CuKF3 (#127), temp. 300 K
functional: r²SCAN
lattice thermal conductivity (a): 1.8 W/(m K)
lattice thermal conductivity (b): 1.8 W/(m K)
lattice thermal conductivity (c): 2.6 W/(m K)

InScBa2S5 (#36)
functional: r2SCAN+rVV10 and r2SCAN
elastic constant (C44): 26.0 GPa
elastic constant (C55): 35.7 GPa
elastic constant (C66): 30.9 GPa